Calculated properties

compound  space group  case  method  remark  result
Ca2SnSe4  Pbam  (010) surface, 17.5 Å film  r2SCAN meta-GGA  -  theoretical lowest direct band-gap energy E_dir 0.917 eV
Cs4CdZnPb2  C2/m  neutral Va_Zn, 32-atom simulation cell  DFT (PBEsol)  -  total spin magnetic moment of the cell 0.070 μB; maximum site-projected spin moment 0.003 μB
HfTiBr6  P-31m  -  MS-PBEl  -  near-Fermi-level density of states (DOS, window half-width ≈ 0.4 eV) 0.405 states/eV per atom; DOS spin polarization near E_F 69.26 %
Ru2CuAl3  -  (010)-cut slab, ≈12-Å-thick layer, film plane {110} in the underlying cubic frame, outermost Ru exchanged for Co  r2SCAN meta-GGA  -  near-Fermi-level density of states (DOS, window half-width ≈ 0.2 eV) 0.329 states/eV per atom; DOS spin polarization near E_F 10.15 %; maximum site-projected spin moment 1.498 μB
CsHO (010)  Pnma  8.6 Å slab  DFT (PBEsol)  -  ionization potential 3.3 eV
Y2CuCo3Ge4  P-4m2  -  r2SCAN meta-GGA  -  near-Fermi-level density of states (DOS, window half-width ≈ 0.4 eV) 0.613 states/eV per atom; DOS spin polarization near E_F -6.00 %; maximum site-projected spin moment 1.482 μB
Zr3RhN  Cmcm  -  PET-MAD-S 1.6 (machine-learned potential)  -  E_form -1.2 eV/atom
Hf2CSn  R3m  (11-20) surface, 6.6 Å film  DFT-LDA  -  near-Fermi-level density of states (DOS, window half-width ≈ 0.2 eV) 0.758 states/eV per atom
YbBr2 (ytterbium(II) bromide)  Pnnm  (010) slab, 10.2 Å slab  r2SCAN meta-GGA  4f levels left out  electron affinity (EA) 2.6 eV
D019 WCo3  -  Pt_Co, 1/18 substitution  DFT (PBEsol)  -  near-Fermi-level density of states (DOS, window half-width ≈ 0.4 eV) 0.827 states/eV per atom; DOS spin polarization near E_F -4.95 %; total spin magnetic moment of the cell 4.414 μB; maximum site-projected spin moment 0.360 μB
Pd8Zn2Sb (110)  C2/m  11.6 Å slab  vdW-DF-cx  -  near-Fermi-level density of states (DOS, window half-width ≈ 0.2 eV) 0.478 states/eV per atom
Ti5Se8  C2/m  Br_Se (site 3 of 3), 1/16 substitution  HSE06 hybrid DFT  -  energy of substitution 0.5 eV
Fe2Co3Ge (10-10)  P-3m1  3.4 Å slab  DFT (PBEsol)  -  maximum site-projected spin moment 2.907 μB
Bi8SeS5  C2/m  -  r2SCAN+D3(BJ)  doubtful: it includes the strain energy of another functional's geometry  E_form -0.3 eV/atom
KYRuH6  F-43m  neutral Y_Ru, supercell size: 72 atoms, reference: pure elements  vdW-DF-C09  doubtful: it includes the strain energy of another functional's geometry  defect formation enthalpy ΔH_f 2.2 eV
RbKZrCl6  I-4  -  r2SCAN meta-GGA  doubtful  m_e* 2.43 m0
Cs2PdH2  Pnnm  (001) surface, 8.1 Å film  optB88-vdW  -  electron affinity (EA) 1.8 eV
Nb2CoSi2 (010)  C2/m  3.7 Å slab  HSE06 hybrid DFT  doubtful: it includes the strain energy of another functional's geometry  specific surface energy 2.8 J/m2
Fr4RbBr5 (100)  Immm  10.2 Å slab  DFT (PBEsol)  -  ionization potential 5.3 eV
L12 titanium trialuminide  Pm-3m  Hg_Al, 1/24 substitution  r2SCAN meta-GGA  -  energy of substitution 0.6 eV
Pu2Pd2In (100)  P4/mbm  3.7 Å slab  DFT-LDA  not the ground state  near-Fermi-level density of states (DOS, window half-width ≈ 0.2 eV) 4.759 states/eV per atom; DOS spin polarization near E_F 87.93 %; maximum site-projected spin moment 5.001 μB
Mn6Co5Ge  Cmmm  -  PBEsol+DMFT  -  maximum dynamically screened moment of a d shell in the paramagnetic state 3.115 μB; instantaneous d-shell moment (maximum over sites) 3.371 μB
Zr4Cr2Ti5Mn  Amm2  -  HISS  -  near-Fermi-level density of states (DOS, window half-width ≈ 0.4 eV) 0.703 states/eV per atom
VNi2Zn (110)  P4/mmm  5.4 Å slab  r2SCAN meta-GGA  -  specific surface energy 2.4 J/m2
Ga8As7Sb  Pm  neutral Ga vacancy (site 2 of 8), 32-atom cell  DFT (PBEsol)  doubtful  total spin magnetic moment of the cell 0.154 μB; maximum site-projected spin moment 0.023 μB
Ti3HfCN3  Amm2  -  r2SCAN+SOC  doubtful: it includes the strain energy of another functional's geometry  E_form -1.7 eV/atom
Mg2Cd2ZnS3Se2  Cm  -  DFT (PBEsol)  -  mixing enthalpy with respect to Cm Cd4ZnS3Se2 and Cm Mg4ZnS3Se2 2.638 meV per atom
PdHgRh2O6  Cmmm  N_O (2-fold site), 1/18 substitution  r2SCAN+D3(BJ)  -  near-Fermi-level density of states (DOS, window half-width ≈ 0.4 eV) 0.483 states/eV per atom
FeGa  R-3m  Au substituting for Fe (site 1 of 3), 1 in 13  DFT (PBEsol)  -  near-Fermi-level density of states (DOS, window half-width ≈ 0.4 eV) 0.732 states/eV per atom; DOS spin polarization near E_F -43.78 %; total spin magnetic moment of the cell 23.8 μB; maximum site-projected spin moment 2.271 μB
Mg2Cd4Se3Te3  Cm  Zn_Mg (next to 3 Se and 1 Te), 1/6 substitution  PET-OMat-S+D3(BJ) (machine-learned potential)  -  energy of substitution 1.3 eV
In2TeSe  R-3m  Cl_Se, 1/7 substitution  optB88-vdW  -  near-Fermi-level density of states (DOS, window half-width ≈ 0.4 eV) 0.479 states/eV per atom
L10 CoNi (110)  -  3.4 Å slab  DFT (PBEsol)  -  magnetization M 1.3 μ_B/atom